DFT results

## C18H4Cl4As4S4 (P-1), uniaxial strain ∥ [001]: -3%
rVV10 results
remark: doubtful
hole mass (harmonic mean over directions): 2.461 m_e

## Ba2Mg2PBiO (Cm)
DFT-LDA results
remark: doubtful
hole mass (harmonic mean over directions): 0.296 m_e

## potassium tantalum selenide (K3TaSe4) (I-42m)
r2SCAN meta-GGA results
remark: doubtful
hole mass (harmonic mean over directions): 3.996 m_e

## C4H5N3O2 (P1), pressurized to 2 GPa
vdW-DF-cx results
hole mass (harmonic mean over directions): 1.718 m_e

## magnesium lead sulfide (MgPb3S4) (C2/m), (001) biaxial strain, ε∥ = +2%, ε⊥ = 0
r2SCAN meta-GGA results
hole mass (harmonic mean over directions): 0.270 m_e
energy relative to the unstrained cell: 7.259 meV/atom
mean in-plane stress, positive in tension: 2.305 GPa

## strontium peroxide (Pnma), +1.5% (010) biaxial strain
r2SCAN meta-GGA results
hole mass (harmonic mean over directions): 1.684 m_e
energy relative to the unstrained cell: 2.678 meV/atom
mean in-plane stress, positive in tension: 1.868 GPa

## In8P7Sb (P-4m2)
TASK results
hole mass (harmonic mean over directions): 0.201 m_e

## C4H2N10O7 (Pc), pressurized to 3 GPa
r²SCAN+D3(BJ) results
hole mass (harmonic mean over directions): 2.695 m_e

## indium gallium magnesium oxide (InGaMgO4) (R3m)
MS2 results
remark: doubtful
hole mass (harmonic mean over directions): 2.816 m_e

## hafnon (hafnium orthosilicate), uniaxial strain ∥ [001]: -1%
HSE06 hybrid DFT results
remark: doubtful: two programs disagree under PBEsol
hole mass (harmonic mean over directions): 2.134 m_e

## C10H34N4Na2O22P4 (P-1)
DFT (PBEsol) results
remark: doubtful
hole mass (harmonic mean over directions): 7.796 m_e

## B2S2O9 (C2)
r²SCAN+D3(BJ) results
hole mass (harmonic mean over directions): 2.568 m_e

## Sr2TeI2 (R-3m)
mBJ results
hole mass (harmonic mean over directions): 0.923 m_e

## PbCd4Se5 (Imm2)
mTASK results
hole mass (harmonic mean over directions): 1.760 m_e

## magnesium diphosphate (P2_1/c)
PBEsol+U results
hole mass (harmonic mean over directions): 3.106 m_e

## rubidium silver gold hydride (Rb2AgAuH6) (I4/mmm)
DFT-LDA results
hole mass (harmonic mean over directions): 0.298 m_e

## ordered GeTe0.5S1.5 (C2), uniaxial strain ∥ [010]: +1%
revTPSS results
remark: doubtful
hole mass (harmonic mean over directions): 0.738 m_e

## CaAgTeF (P4/nmm), +1% uniaxial strain along [001]
DFT (PBEsol) results
remark: doubtful
hole mass (harmonic mean over directions): 0.406 m_e

## YSeCl (Pmmn)
DFT-LDA results
remark: doubtful
hole mass (harmonic mean over directions): 0.621 m_e

## Al7Sb5As2 (R3m), +2% (0001) biaxial strain
r2SCAN meta-GGA results
hole mass (harmonic mean over directions): 0.249 m_e
energy relative to the unstrained cell: 8.720 meV/atom
mean in-plane stress, positive in tension: 2.458 GPa

## nitrogen (Immm)
TASK results
remark: doubtful
hole mass (harmonic mean over directions): 6.380 m_e

## ScInO3 (P2/m)
BLYP results
remark: doubtful
hole mass (harmonic mean over directions): 2.430 m_e

## C4H5BrClN3 (P-1), pressurized to 0.5 GPa
PBEsol+D3(BJ) results
remark: doubtful
hole mass (harmonic mean over directions): 1.590 m_e

## K2NiF4-type calcium orthogermanate, -0.75% (001) biaxial strain
r2SCAN meta-GGA results
hole mass (harmonic mean over directions): 1.282 m_e
energy relative to the unstrained cell: 1.364 meV/atom
mean in-plane stress, positive in tension: -2.117 GPa

## SrBaSbI (R3m)
DFT (PBEsol) results
hole mass (harmonic mean over directions): 0.526 m_e
shear modulus (Hill average): 13.17 GPa
Young's modulus (Hill average): 33.27 GPa
elastic constant C11: 44.71 GPa
elastic constant C12: 15.03 GPa

## SbB4N5 (I-4)
GFN1-xTB (tight binding) results
hole mass (harmonic mean over directions): 7.925 m_e

## Rb2Ge2Se5 (P2_1/c), constrained to the K2Ge2Se5 lattice
DFT (PBEsol) results
remark: doubtful
hole mass (harmonic mean over directions): 4.227 m_e

## C2H4P4 (Cc)
r²SCAN+D3(BJ) results
hole mass (harmonic mean over directions): 1.134 m_e

## Sr2TaNbO7 (Amm2)
DFT (PBEsol) results
remark: doubtful
hole mass (harmonic mean over directions): 2.092 m_e

## Cs5AgAs2 (R-3m)
PBEsol+D3(BJ) results
hole mass (harmonic mean over directions): 0.627 m_e

## barium hexafluorostannate (Fm-3m), +1.6% (111) biaxial strain
DFT (PBEsol) results
remark: doubtful
hole mass (harmonic mean over directions): 9.184 m_e

## TaLaSrBaO6 (Cm)
DFT (PBEsol) results
remark: doubtful
hole mass (harmonic mean over directions): 3.203 m_e